Calculated properties

Rh4Zn3Sb [I4/mmm] by PET-OMAD-S (machine-learned potential) → K0 182 GPa
Cs4IrS4 [C2/m] by r²SCAN (remark: not the ground state) → K0 16 GPa